compound  case  method  Bader charge of the Ar atom in charge state 0 [e]
hexagonal InN  interstitial Ar (Ar_i)  r2SCAN  -0.10